Computed values

Task: estimate the DFT-r2SCAN result for Ti substituting for In (site 2 of 6) in In6AlAs7 in P1 (1 in 12) (remark: doubtful: the moment doesn't fit the electron count, so bands are partly filled on this k-mesh).
Answer: total spin magnetic moment of the cell 0.889 μ_B and maximum atom-resolved spin moment 0.715 μ_B

Q: What does DFT-r2SCAN give for a neutral vacancy on the aluminum sublattice (site 1 of 2) in trigonal Al4In7GaN12 in P3m1 (24-atom simulation cell)?
A: The total spin magnetic moment of the cell is 3 μ_B and the maximum atom-resolved spin moment is 0.618 μ_B.

Q: What does DFT-r2SCAN give for strontium at the yttrium position in hexagonal YNi5 in P6/mmm (1-in-6 replacement) (remark: doubtful)?
A: The total spin magnetic moment of the cell is 11.27 μ_B.

Task: estimate the DFT-PBE result for nitrogen at the oxygen position in orthorhombic SrCu2O2 in Fddd (1-in-12 replacement).
Answer: total spin magnetic moment of the cell 1.002 μ_B and maximum atom-resolved spin moment 0.252 μ_B

Q: What does DFT-PBEsol give for a neutral indium-on-phosphorus antisite in rhombohedral InAlPAs in R3m (28-atom simulation cell) (remark: doubtful: the moment doesn't fit the electron count, so bands are partly filled on this k-mesh)?
A: The total spin magnetic moment of the cell is 0.636 μ_B and the maximum atom-resolved spin moment is 0.044 μ_B.

Q: What does DFT-PBE give for arsenic at the selenium position (site 2 of 6) in trigonal MgCd2Se3 in P3m1 (1-in-18 replacement) (remark: doubtful: the moment doesn't fit the electron count, so bands are partly filled on this k-mesh)?
A: The total spin magnetic moment of the cell is 0.556 μ_B and the maximum atom-resolved spin moment is 0.121 μ_B.

Q: What does DFT-PBEsol give for a neutral nitrogen self-interstitial in willemite-II Si3N4 (28-atom simulation cell)?
A: The total spin magnetic moment of the cell is 1 μ_B and the maximum atom-resolved spin moment is 0.321 μ_B.

Q: What does PBE+D4 give for a neutral vacancy on the chlorine sublattice in a sheet of CdCl2 (+0.8% in-plane biaxial strain, 36-atom supercell)?
A: The total spin magnetic moment of the cell is 1 μ_B and the maximum atom-resolved spin moment is 0.245 μ_B.

Task: estimate the WC result for a neutral vacancy on the platinum sublattice in tetragonal K2PtCl4 in P4/mmm (28-atom simulation cell).
Answer: total spin magnetic moment of the cell 2 μ_B and maximum atom-resolved spin moment 0.330 μ_B

Q: What does PBE0 give for a neutral lattice vacancy in Si (54-atom simulation cell)?
A: The total spin magnetic moment of the cell is 2 μ_B and the maximum atom-resolved spin moment is 0.159 μ_B.

Task: estimate the DFT-PBEsol result for indium at the germanium position (site 1 of 3) in monoclinic ordered Ge0.25Si0.75 in Pm (1-in-6 replacement) (remark: doubtful).
Answer: total spin magnetic moment of the cell 0.169 μ_B and maximum atom-resolved spin moment 0.015 μ_B

Task: estimate the PBE+D3(BJ) result for a neutral vacancy on the tungsten sublattice (next to 6 S) in hexagonal WSSe in P-6m2 (24-atom simulation cell) (remark: doubtful: the moment doesn't fit the electron count, so bands are partly filled on this k-mesh).
Answer: total spin magnetic moment of the cell 0.688 μ_B and maximum atom-resolved spin moment 0.104 μ_B